{"formula": "α-manganese(II) orthogermanate(100) slab", "case": "top layer Mn, then 2 O, from the bulk band edges", "xc": "DFT-HSE06", "ionization potential [eV]": 5.30}
{"formula": "Ti3AlC(021) slab", "sg": "Cmcm", "case": "top layer half a layer of Ti, then Al and, on the other side, top layer half a layer of Ti, then C", "xc": "DFT-r2SCAN", "mean surface energy [J/m²]": 2.34, "mean tensile surface stress averaged over directions [N/m]": 1.7}
{"formula": "CdTe0.371S0.629", "sg": "F-43m", "case": "random alloy", "xc": "DFT-HSE06", "calculated band gap [eV]": 1.63}
{"formula": "Tl3InS2", "sg": "C2/m", "xc": "r2SCAN+rVV10", "energy of formation [eV per atom]": -0.40}
{"formula": "Hg0.636Pb0.364Te", "sg": "Cm", "case": "random solid solution", "xc": "r2SCAN+rVV10", "remark": "The cell didn't keep the structure that is given, since its atoms moved up to 2.8 Å from their sites and it was strained by 33%, so its values are those of a distorted form; The semilocal gap was 0.11 eV narrower at other k-points than at the end members' valleys, so the gap is too wide by about that", "energy of formation [eV per atom]": -0.20}
{"formula": "C14 ReBe2(0001) slab", "case": "top layer 3 Be, then Re and, on the other side, top layer Re, then Be", "xc": "DFT-r2SCAN", "mean surface energy [J/m²]": 2.93, "mean tensile surface stress averaged over directions [N/m]": 1.8}
{"formula": "Ge2ON2", "sg": "Cmc2_1", "case": "Ge vacancy, reservoirs: phases into which the host would decompose", "xc": "r2SCAN with HSE06 band edges", "remark": "further charges may be stable", "formation energy with Fermi level at valence band top (charge -4) [eV]": 21.68}
{"formula": "Mg2C3", "sg": "C2/m", "case": "interstitial H, in the growth that favours it most", "xc": "r2SCAN with HSE06 band edges", "formation energy with Fermi level at valence band top (charge +1) [eV]": 0.57, "formation energy with Fermi level at valence band top (charge -1) [eV]": 3.85}
{"formula": "LaTiF7", "sg": "P21/c", "case": "(100) surface, ending in F over TiF4", "xc": "DFT-r2SCAN", "tensile surface stress averaged over directions [N/m]": 0.8}
{"formula": "LaAg2(011) slab", "sg": "Imma", "case": "top layer Ag, then LaAg", "xc": "DFT-r2SCAN", "surface energy [J/m²]": 0.86}
{"formula": "ZnP2S6", "sg": "C2/c", "case": "native Zn interstitial", "xc": "r2SCAN with HSE06 band edges", "remark": "further charges may be stable", "transition level above valence band (+2/0) [eV]": 1.57, "transition level below conduction band (+2/0) [eV]": 1.48}
{"formula": "CsAgF3", "sg": "I4/mcm", "case": "(101) surface, ending in half a plane of F over half a plane of Ag, half a plane of F and CsF, from the bulk band edges", "xc": "DFT-HSE06", "ionization potential [eV]": 7.02}